Q: What does r2SCAN + T-matrix and Boltzmann transport give for interstitial O in wurtzite GaN in P63mc (charge +1, 1 unpaired electron, no free-carrier scattering, 1e20 defects/cm³, averaged over directions) (remark: this method missed its lab check on dopants that give free carriers; the defect's scattering is probably a little low; leaves out scattering by the defect's spin or reorientation)?
A: The lattice thermal conductivity at 200 K is 203 W/(m K), the lattice thermal conductivity at 400 K is 105 W/(m K) and the lattice thermal conductivity at 600 K is 73.6 W/(m K).